| formula | symmetry | functional | total magnetic moment per atom [μB per atom] |
|---|---|---|---|
| RuCrO4 | Cmmm | r2SCAN+U | 0.03 |